r2SCAN meta-GGA run on tetragonal ordered BeSe0.5S0.5 in #115 finished: electron density of states mass = 0.35 m_e, effective density of conduction states at 300 K = 5.2e+18 per cm³, distance to the next conduction band = 0.53 eV, hole mass = 0.56 m_e, hole density of states mass = 1.4 m_e, effective density of valence states at 300 K = 4.1e+19 per cm³
r²SCAN+rVV10 run on triclinic C12H16Cl2MnN2O3 in #2 finished: electron density of states mass = 6.7 m_e, effective density of conduction states at 300 K = 4.4e+20 per cm³, distance to the next conduction band of its spin = 0.04 eV, hole mass = 29 m_e, hole density of states mass = 13 m_e, effective density of valence states at 300 K = 1.1e+21 per cm³
r2SCAN meta-GGA run on NiRuS4 in P21/c finished: electron density of states mass = 3.0 m_e, effective density of conduction states at 300 K = 1.3e+20 per cm³, distance to the next conduction band of its spin = 0.04 eV, hole mass = 0.72 m_e, hole density of states mass = 0.67 m_e, effective density of valence states at 300 K = 1.4e+19 per cm³
r²SCAN+rVV10 run on monoclinic NaSCN·2H2O in #15 finished: electron density of states mass = 0.65 m_e, effective density of conduction states at 300 K = 1.3e+19 per cm³, distance to the next conduction band = 0.33 eV, hole mass = 4.5 m_e, hole density of states mass = 6.6 m_e, effective density of valence states at 300 K = 4.3e+20 per cm³
r2SCAN meta-GGA run on Cs4KF5 in I4/m finished: electron density of states mass = 0.44 m_e, effective density of conduction states at 300 K = 7.4e+18 per cm³, distance to the next conduction band = 1.00 eV, hole mass = 2.7 m_e, hole density of states mass = 6.6 m_e, effective density of valence states at 300 K = 4.3e+20 per cm³
r2SCAN meta-GGA run on monoclinic NaAg5Cl6 in #12 finished: electron density of states mass = 0.31 m_e, effective density of conduction states at 300 K = 4.4e+18 per cm³, distance to the next conduction band = 2.75 eV, hole mass = 1.5 m_e, hole density of states mass = 4.7 m_e, effective density of valence states at 300 K = 2.6e+20 per cm³
r²SCAN+rVV10 run on C6H5NS4 in P21/c finished: electron density of states mass = 10 m_e, effective density of conduction states at 300 K = 8.2e+20 per cm³, distance to the next conduction band = 0.00 eV, hole mass = 4.1 m_e, hole density of states mass = 6.6 m_e, effective density of valence states at 300 K = 4.2e+20 per cm³
r²SCAN+rVV10 run on orthorhombic AgSbS in #62 finished: electron density of states mass = 1.7 m_e, effective density of conduction states at 300 K = 5.8e+19 per cm³, distance to the next conduction band = 0.00 eV, hole mass = 0.35 m_e, hole density of states mass = 0.45 m_e, effective density of valence states at 300 K = 7.6e+18 per cm³